At the r2SCAN (on a learned potential's structures, which DFT didn't relax again where its forces were small, with any size correction from that potential's own relaxations) level, rhombohedral Ca₄PtO₆ (calcium platinum oxide) [R3̄c, rhombohedral] shows an interstitial Cu migration barrier along the lowest-energy path of 0.575 eV.